First-principles data

When gold-197 Mössbauer spectra of CdAu2F12 (C2/c) is calculated with DFT-r2SCAN, the quadrupolar splitting for Au is -0.28 mm/s, the electric field gradient Vzz at Au is -2.59 ×10²¹ V/m² and the asymmetry parameter of the electric field gradient at Au is 0.48.
When La2RuIr3 (P6_3/mmc) is calculated with DFT-r2SCAN, the absolute value of the nuclear quadrupole coupling constant of ruthenium is 52.3 MHz, the highest nuclear quadrupole resonance frequency of ruthenium is 15.7 MHz, the electric field gradient Vzz at Ir is -24.7 ×10²¹ V/m², the asymmetry parameter of the electric field gradient at Ir is 0.20, the absolute value of the nuclear quadrupole coupling constant of iridium is 487 MHz and the highest nuclear quadrupole resonance frequency of iridium is 245 MHz.
When O_i in BaGa2Si2O8 (C2/c) is calculated with r2SCAN with HSE06 band edges, the double donor level (+2/+1) above Ev is 0.26 eV.
When gold-197 Mössbauer spectra of ScAg3Au (Cm) is calculated with DFT-r2SCAN, the quadrupolar splitting for Au is -1.04 mm/s, the electric field gradient Vzz at Au is -9.73 ×10²¹ V/m² and the asymmetry parameter of the electric field gradient at Au is 0.13.
When Sr3Ag (P4/mmm) is calculated with DFT-r2SCAN, the magnetic moment is 0.00 μB/atom.
When interstitial Ti in Sr5Ti2N6 (C2/c) is calculated with r2SCAN with HSE06 band edges (remark: further charges may be stable), the double donor level (+2/+1) below Ec is 0.35 eV.
When gold-197 Mössbauer spectra of Ag2AuZnGa (P2_1/m) is calculated with DFT-r2SCAN, the quadrupolar splitting for Au is -0.34 mm/s, the electric field gradient Vzz at Au is -3.10 ×10²¹ V/m² and the asymmetry parameter of the electric field gradient at Au is 0.53.
We ran DFT-r2SCAN on MgEr on a GaN(0001) substrate and found that its interface energy is -1.59 J m-2.
When iridium-193 Mössbauer spectra of RhIrO4 (I4_1md) is calculated with DFT-r2SCAN, the quadrupolar splitting for Ir is -3.15 mm/s, the electric field gradient Vzz at Ir is -20.4 ×10²¹ V/m² and the asymmetry parameter of the electric field gradient at Ir is 0.12.
We ran r2SCAN with HSE06 band edges on Cu_Sc in 3R-copper scandium oxide and found that its zero-phonon line for hole capture in charge state -2 is 2.08 eV.
We ran r2SCAN+rVV10 on a film of hexagonal CuS(0001) on rhombohedral MgPSe3(0001) (remark: this method failed a lab check: work of separation) and found that its separation work is 0.40 J m-2.
When Sr5P3 (P6_3/mcm) is calculated with r2SCAN+rVV10, the formation energy from the elements is -1.22 eV atom⁻¹.
When Mn_Ta in titanite-type CaAlTaO5 (at the chemical potential limit most favorable to the defect) is calculated with r2SCAN with HSE06 band edges, the E_form (EF at midgap) is 0.57 eV.
When a film of SiO2(110) [I-42d] on hexagonal ZnS(0001)A [4H polytype] is calculated with r2SCAN+rVV10, the separation work is 0.84 J m-2 and the interfacial dipole energy is 0.74 eV.
When BaAu2SnSeS3 (P1) is calculated with r2SCAN+rVV10, the root-mean-square displacement of Ba along one axis at 0 K is 0.048 Å, the root-mean-square displacement of Au along one axis at 0 K is 0.041 Å, the root-mean-square displacement of Sn along one axis at 0 K is 0.041 Å, the root-mean-square displacement of Se along one axis at 0 K is 0.047 Å and the root-mean-square displacement of S along one axis at 0 K is 0.056 Å.
We ran DFT-HSE06 on Fe_Mg in barium magnesium fluoride (BaMgF4) (Cmc2_1) and found that its transition level (−1/−3) above Ev is 8.74 eV and its transition level (−1/−3) below Ec is 0.58 eV.
When ZrCuAuAl (P6_3mc) is calculated with DFT-r2SCAN, the electric field gradient Vzz at Au is -0.72 ×10²¹ V/m², the asymmetry parameter of the electric field gradient at Au is 0.00, the absolute value of the nuclear quadrupole coupling constant of gold is 9.53 MHz and the highest nuclear quadrupole resonance frequency of gold is 4.77 MHz.
We ran DFT-r2SCAN on neutral Va_Ag in Pd5AgP (P4/mmm) (Ag-rich regime) and found that its formation energy before geometry optimization is 1.62 eV.
When Ca on Bi's site in CaBi2Ta2O9 (Cmc21) (in the growth that favours it most) is calculated with r2SCAN with HSE06 band edges, the formation energy in the +2 charge state with the Fermi level at the valence band maximum is -0.69 eV and the formation energy in the -1 charge state with the Fermi level at the valence band maximum is 2.31 eV.
We ran r2SCAN with HSE06 band edges on S_F in cubic barium fluoride (at the chemical potential limit most favorable to the defect) (remark: further charges may be stable) and found that its formation energy in the +3 charge state with the Fermi level at the valence band maximum is -6.12 eV, its formation energy in the +2 charge state with the Fermi level at the valence band maximum is -3.65 eV and its formation energy in the +1 charge state with the Fermi level at the valence band maximum is -0.79 eV.
When W_Nb in rubidium niobate (RbNbO3) (P4mm) (at the chemical potential limit most favorable to the defect) is calculated with r2SCAN with HSE06 band edges (remark: further charges may be stable), the formation energy in the +1 charge state with the Fermi level at the valence band maximum is -2.23 eV and the formation energy in the 0 charge state with the Fermi level at the valence band maximum is 0.82 eV.
We ran DFT-r2SCAN on CrCo (Pm-3m) and found that its average Bader charge of Cr is 0.63 e and its average Bader charge of Co is -0.63 e.
When interstitial Ag in amorphous Zr2Al2O7 (mean over sites) is calculated with DFT-HSE06 (remark: this method failed its lab check; a learned potential made the glass), the acceptor level (0/−1) above Ev is 3.96 eV, the acceptor level (0/−1) below Ec is 1.32 eV, the transition level (+3/+1) above Ev is 0.81 eV, the transition level (+3/+1) below Ec is 4.46 eV, the transition level (+1/−1) above Ev is 4.09 eV and the transition level (+1/−1) below Ec is 1.18 eV.
We ran DFT-r2SCAN on CuMgVO4 (Cmcm) and found that its e⁻ polaron eff. mass is 26 m0.